{"formula": "LiSrB3S6", "sg": "Cc", "case": "(11-1) surface", "xc": "r2SCAN+rVV10", "E_surf [J/m2]": 0.42}